DFT results

Crystal; Space group; System; Method; Remark; Result
a single Rh adatom at a B step (with a triangular microfacet), with In in every second site of its edge, of Rh(111); -; -; r2SCAN+rVV10; "this method missed its lab check on metal adatoms; the adatom is metastable, as it's lower once it enters or rearranges the surface; the slab's magnetism may be an artefact; the added element's arrangement is assumed"; adsorption energy at the step's foot, from the free atom (negative if bound) -5.035 eV
argutite (GeO2); -; H-N pair (H_{i}–N_{O}), charge +1, spin 1/2, about Cs symmetry, nucleus: Ge with 5 O at 1.87 to 1.89 Å and 1 N at 1.95 Å, 1.95 Å from the atom with the most spin; r2SCAN on HSE06 geometries; -; "quadrupole coupling eQVzz/h of ⁷³Ge -14.2 MHz; net spin on the atom (in its Voronoi cell) -0.009 electrons"
wurtzite GaN with 16.7% Y on the cation sublattice; -; (0001) layer biaxially strained by +1%, one quasi-random Ga40Y8N48 structure, one polar domain; r2SCAN+rVV10; this method missed its lab check; piezoelectric constant d33,f of a clamped film (along its normal) 5.82 pm/V
NiB; Cmcm; r2SCAN structure, axes a < c < b; r2SCAN; -; ballistic conductance per area (across the (111) plane) 0.677 ×10¹⁵ S/m²
cubic Mo; No. 229; Al on a lattice site; PBEsol; this method missed its lab check; isotropic principal value of the elastic dipole (positive if it expands the crystal) -2.2 eV
a-InGaZnO4 cooled at a rate of 270 × 10¹² K/s; -; "Ga atom (bonded to 4 O; 3.81 Å from the defect) at interstitial H (charge -1; as H on metal; nearest metals Zn at 1.7 Å, In at 1.9 Å, Ga at 2.9 Å, In at 3.1 Å and Ga at 3.5 Å)"; LAK on r2SCAN geometries; "such values missed their lab check; a learned potential made the glass; usually not the lowest form at this charge; includes a lasting rearrangement of the glass"; quadrupole coupling C_Q of ⁷¹Ga -17.8 MHz
a-In-Zn-O (cation ratio In:Zn = 1:5); -; "H atom (of a hydroxyl; nearest O at 0.966 and 2.38 Å; its O has Zn at 1.99 Å (which has 4 O), Zn at 2.04 Å (4 O), Zn at 2.10 Å (5 O)) at interstitial H (charge +1; as a hydroxyl; nearest metals Zn at 2.3 Å, Zn at 2.4 Å, Zn at 2.4 Å, Zn at 2.5 Å and Zn at 2.9 Å)"; HSE06 on r2SCAN geometries; "such values missed their lab check, which had only other elements; a learned potential made the glass; includes a lasting rearrangement of the glass"; "quadrupole coupling C_Q of ²H 0.304 MHz; field-gradient asymmetry η 0.01"
AlCpCl adsorbed on Al-terminated θ-CuAl2(001); -; -; rev-vdW-DF2; -; "shortest bond from adsorbate Al to surface Al 2.61 Å; shortest bond from adsorbate Cl to surface Al 2.35 Å; longest Al-C bond length within the adsorbate 2.46 Å; longest C-C bond length within the adsorbate 1.43 Å; Al-Cl bond length within the adsorbate 2.49 Å"
one H2 molecule on free-standing graphene with a single C vacancy; -; physisorbed; RPBE-D3(0) on r2SCAN+rVV10 geometries; the molecule can also react with the sheet; net spin moment 1.96 μB
reaction Ni(tmeda)Cl2(g) + 11/3 AlH3(N(CH3)3)(g) → NiAl3(s) + 2/3 AlCl3(g) + tmeda(g) + 11/3 N(CH3)3(g) + 11/2 H2(g); -; tmeda: tetramethylethylenediamine; r2SCAN+rVV10//rev-vdW-DF2; this method missed its lab check, putting depositions too far uphill; "electronic reaction energy -2.18 eV; reaction free energy with each gas at 1 bar (200 °C) -6.22 eV; reaction free energy with each gas at 1 bar (300 °C) -6.99 eV; reaction free energy with each gas at 1 bar (400 °C) -7.77 eV"
gaseous Nb(SH)3⁻; -; doublet, rearranged, anion of: tris(sulfanyl)niobium; ωB97X-D3(BJ); -; "zero-point energy 0.694 eV; lowest harmonic wavenumber 88 cm-1; highest harmonic wavenumber 2721 cm-1"
clean W(110) vs. a-Si3N4 bearing 4.3 NH2/nm² and 4.3 NH/nm²; -; "initial uptake of Mo(CO)6 after the inhibitor CF3COOH (100 Pa; a full layer wherever it stays), precursor partial pressure 10 Pa"; transition-state theory on rev-vdW-DF2//r2SCAN+rVV10 (no better than guessing on published processes); "this method missed its lab check on sticking probabilities; first steps on ideal surfaces, not a film's selectivity; one patch of a glass that a learned potential made; the limits are for a further step that takes 1 s or no time; the slab has a lower form; this approach missed its lab check on selectivity; uptake on Si3N4 may be too high; uptake on W(110) is rough"; "lower limit of log10 of the uptake rate on W(110) over that on Si3N4 (150 °C) 0.0; lower limit of log10 of the uptake rate on W(110) over that on Si3N4 (250 °C) 0.4; lower limit of log10 of the uptake rate on W(110) over that on Si3N4 (350 °C) 0.7; upper limit of log10 of the uptake rate on W(110) over that on Si3N4 (150 °C) 12.3; upper limit of log10 of the uptake rate on W(110) over that on Si3N4 (250 °C) 9.5; upper limit of log10 of the uptake rate on W(110) over that on Si3N4 (350 °C) 7.6"